Calculated properties

Q: What does HSE06 hybrid DFT give for open-framework Si (Si24) (-1.6% axial strain in the [010] direction)?
A: The longest distance from Si to its first shell of neighbours is 2.378 Å and the mean transverse strain is 0.351 %.